{"formula": "CsMgTiF₆", "sg": "Imma, no. 74", "xc": "r²SCAN+U", "energy of formation [eV/atom]": -3.66}
{"formula": "Rb₂PuCl₅", "sg": "Pnma, no. 62", "xc": "r²SCAN+rVV10", "energy of formation [eV/atom]": -2.47}